crystal; space group; functional; lattice mismatch strain with GaAs(111) for the best simple match that retains symmetry [%]
Heusler TiMnCo2; Fm-3m; r2SCAN meta-GGA; 3.1
Co2FeTi; Fm-3m; r2SCAN meta-GGA; 2.7
ordered MnAs0.25P0.75; P-6m2; r2SCAN meta-GGA; 0.7